Compound & Symmetry & System & Method & Remark & ΔE$_{sub}$ [eV] \\
\hline
Co$_2$Al$_5$ & P6$_3$/mmc & substitutional In on the Al site (next to 10 Al and 3 Co), 1 in 20 & r2SCAN & - & 1.0 \\
TaIrSi & P21/m & Bi substituting for Si (next to 5 Ir and 4 Ta), 1 in 12 & HSE06 & doubtful: it includes the strain energy of another functional's geometry & 4.7 \\
W$_3$MoCrN$_5$ & P3m1 & substitutional Ta on the W site (site 2 of 3), 1 in 12 & MS-PBEl & doubtful: it includes the strain energy of another functional's geometry & -2.3 \\
KAsSe$_2$ & Cc & substitutional Cl on the Se site (site 2 of 4), 1 in 16 & AM05 & doubtful: it includes the strain energy of another functional's geometry & -0.1 \\
In$_5$Ga$_3$TeSe$_7$ & P3m1 & substitutional Al on the In site (site 5 of 5), 1 in 15 & LDA & doubtful: it includes the strain energy of another functional's geometry & -0.5 \\
Sc$_4$C$_2$SbP & P$\bar{6}$m2 & substitutional As on the Sb site, 1 in 4 & HSE06 & doubtful: it includes the strain energy of another functional's geometry & 0.0 \\
ZrB2 & P-3m1 & Pd substituting for Zr, 1 in 18 & GAM & doubtful: it includes the strain energy of another functional's geometry & 5.6 \\
rhombohedral LaGaO3 & R-3c & Ge substituting for Ga, 1 in 6 & PET-OMat-S+D3(BJ) (machine-learned potential) & - & 1.3 \\
Rh$_5$Ge$_7$ & I4mm & substitutional Pb on the Ge site (site 1 of 3), 1 in 21 & r2SCAN+SOC & doubtful: it includes the strain energy of another functional's geometry & 0.9 \\
AuCu$_2$SbS$_4$ & I$\bar{4}$2m & substitutional Ni on the Au site, 1 in 4 & MS-PBEl & doubtful: it includes the strain energy of another functional's geometry & -0.7 \\
Y$_3$ScO & R$\bar{3}$m & substitutional Cl on the O site, 1 in 7 & r2SCAN+rVV10 & doubtful: it includes the strain energy of another functional's geometry & 3.0 \\
LaPt$_2$Zn$_3$ & P6/mmm & substitutional Ni on the Zn site, 1 in 18 & HSE06 & doubtful & 0.4 \\
Mg$_2$B & P$\bar{3}$m1 & substitutional C on the B site, 1 in 18 & HSE06 & - & 0.8 \\
MgC2 & P42/mnm & Pb substituting for Mg, 1 in 16 & PET-MAD-S 1.6 (machine-learned potential) & - & 3.7 \\
HfNbTe$_4$ & P$\bar{3}$m1 & substitutional Ta on the Nb site, 1 in 4 & MACE-MPA-0 (machine-learned potential) & doubtful: it includes the strain energy of another functional's geometry & 0.4 \\
HfVSi$_2$O$_7$ & C2 & substitutional F on the O site (site 1 of 4), 1 in 21 & HSE06 & doubtful: it includes the strain energy of another functional's geometry & 3.4 \\
Bi2Si3O9 & P63/m & Rh substituting for Bi, 1 in 4 & r2SCAN & - & 3.7 \\
Y$_8$Sb$_3$Te$_4$S & R$\bar{3}$m & substitutional Ge on the Sb site, 1 in 6 & MACE-MPA-0 (machine-learned potential) & - & 0.0 \\
BiAlO$_3$ & P4mm & substitutional Hg on the Al site, 1 in 8 & HSE06 & doubtful: it includes the strain energy of another functional's geometry & 9.6 \\
YRhPtSi$_2$ & Cmme & substitutional Lu on the Y site, 1 in 6 & PBEsol & - & 0.4 \\
ditantalum silicide (Ta$_2$Si) & I4/mcm & substitutional Mo on the Si site, 1 in 8 & optB88-vdW & doubtful: it includes the strain energy of another functional's geometry & 2.4 \\
La$_3$IrO$_7$ & Cmcm & substitutional Rh on the Ir site, 1 in 4 & r2SCAN & - & 0.2 \\
Cs$_4$Rb$_2$SbBi & P$\bar{6}$m2 & substitutional Ba on the Cs site (next to 1 Bi, 4 Cs, 3 Rb and 3 Sb), 1 in 16 & rev-vdW-DF2 & doubtful: it includes the strain energy of another functional's geometry & -0.1 \\
4H-niobium(IV) selenide & - & substitutional Br on the Se site (site 1 of 4), 1 in 24 & PET-OMat-S (machine-learned potential) & doubtful: it includes the strain energy of another functional's geometry & -0.5 \\
C15 TiCr$_2$ & - & substitutional Ca on the Ti site, 1 in 8 & r2SCAN+rVV10 & doubtful: it includes the strain energy of another functional's geometry & 4.3 \\
Pb$_3$CdS$_2$Te$_2$ & Pm & substitutional Ga on the Cd site, 1 in 4 & PBEsol & - & 0.5 \\
SnGeBi2Te5 & R3m & S substituting for Te (next to 6 Bi), 1 in 20 & r2SCAN+rVV10 & - & -0.3 \\
Zr2PdAl3 & P63/mmc & Li substituting for Pd, 1 in 6 & WC & doubtful: it includes the strain energy of another functional's geometry & 1.9 \\
Na$_5$BrI$_4$ & I4/mmm & substitutional Te on the I site (site 2 of 2), 1 in 12 & r2SCAN+D4 & doubtful: it includes the strain energy of another functional's geometry & 2.7 \\
1T-titanium disulphide & - & substitutional La on the Ti site, 1 in 9 & LDA & doubtful: it includes the strain energy of another functional's geometry & 0.7 \\
molybdenum mononitride (MoN) & P3m1 & substitutional W on the Mo site, 1 in 18 & HSE06 & doubtful: it includes the strain energy of another functional's geometry & 0.3 \\
TaWS$_2$Se$_2$ & R3m & substitutional Te on the Se site (next to 3 W), 1 in 8 & rVV10 & - & 0.8 \\